Calculated properties

| compound | symmetry | method | result |
|---|---|---|---|
| F$_6$PtSc | P-1 | HSE06 hybrid DFT | theoretical E$_g$^dir 3.22 eV |
| Ba$_3$MgO$_9$Re$_2$ | P-3m1 | r2SCAN meta-GGA | theoretical E$_g$^dir 0.14 eV; theoretical E$_g$^SOC 0.13 eV |
| H$_3$LaS$_3$ | P6$_3$/m | r2SCAN meta-GGA | theoretical E$_g$^dir 2.76 eV |
| Cl$_2$Ge$_3$S$_2$ | C2/m | HSE06 hybrid DFT | theoretical E$_g$^dir 2.09 eV; theoretical E$_g$^SOC 1.43 eV |